DFT results

formula, space group, method, remark, result
NaNi(CO3)2, #148, r²SCAN+U, -, mean Bader basin volume (Na) 8.1 Å³; mean Bader basin volume (Ni) 8.3 Å³; mean Bader basin volume (C) 3.0 Å³; mean Bader basin volume (O) 13.4 Å³
C7H4F2O2, P21/c, r²SCAN + SOC, -, valence spin splitting 0.00 meV; valence spin splitting coefficient α 0.00 eV Å; conduction spin splitting 0.00 meV; conduction spin splitting coefficient α 0.00 eV Å
Rh-Ir-Sn compound Rh3IrSn4, #6, DFT (r2SCAN), -, elastic constant (C11) 262 GPa; elastic constant (C12) 128 GPa; elastic constant (C13) 116 GPa; elastic constant (C22) 173 GPa; elastic constant (C23) 106 GPa; elastic constant (C33) 135 GPa
SrSnGe2S6, C2/c, r²SCAN+rVV10, -, energy above hull 94 meV/atom; cohesive energy 3.98 eV/atom; density 3.60 g/cm³; formation energy with spin-orbit coupling -0.773 eV/atom
Au-Al compound Au2Al, #36, DFT (r2SCAN), -, states at the Fermi level per eV per atom of its element (Au 5d) 0.054; states at the Fermi level per eV per atom of its element (Al 3p) 0.20
RaLaEuZnO5, #69, DFT (r2SCAN), -, computed band gap 0.11 eV
titanium tantalum gallium nitride TiTaGaN, #187, DFT (r2SCAN), -, "electrons per atom (filled shells, Ti 3d) 2.7; band centre from the Fermi level (filled shells, Ti 3d) -2.81 eV; electrons per atom (filled shells, Ta 5d) 3.7; band centre from the Fermi level (filled shells, Ta 5d) -3.62 eV; electrons per atom (filled shells, Ga 4s) 1.1; band centre from the Fermi level (filled shells, Ga 4s) -6.85 eV"
La-Au-Ga compound La5Au4Ga, #123, DFT (r2SCAN), -, absorption of a small sphere in water (400 to 700 nm) 28 μm²/μm³; absorption of a small sphere in water (700 to 1350 nm) 5.8 μm²/μm³
Cu2AsS3, Cmc21, DFT (r2SCAN), -, nearest neighbours (As–S) 2.23 Å; nearest neighbours (Cu–S) 2.25 Å
BaB5O7F3, #36, DFT (r2SCAN), -, mean Bader charge (Ba) 1.73 e; mean Bader charge (B) 2.45 e; mean Bader charge (O) -1.63 e; mean Bader charge (F) -0.86 e
La8PdGa2, C2/m, DFT (r2SCAN), -, absorption of a small sphere in water (400 to 700 nm) 16 μm²/μm³; absorption of a small sphere in water (700 to 1350 nm) 4.0 μm²/μm³
Cu-Zn compound Cu2Zn5, #15, DFT (r2SCAN), -, volume 13.1 Å³ per atom
CmPoCl, Pnma, r²SCAN+rVV10, -, net moment 0.00 μB per formula unit
protactinium zinc silicide Pa2ZnSi3, #187, DFT (r2SCAN), -, net moment 0.00 μB per atom
NaCa3Sb2H, #71, r²SCAN+rVV10, -, computed least direct gap 1.55 eV; computed band gap with spin-orbit coupling 1.18 eV
Ta3GeB, Cmcm, DFT (r2SCAN), "metallic, and in good metals electrons carry most of the heat", bulk over shear modulus 1.94; longitudinal sound speed 5.21 km/s; transverse sound speed 2.88 km/s; mean sound speed 3.21 km/s; Debye temperature 387 K; minimum lattice thermal conductivity 1.0 W/(m K)